compound	space group	theory	formation energy [eV/atom]
ScCu2AlO4	P-3m1	WC	-2.30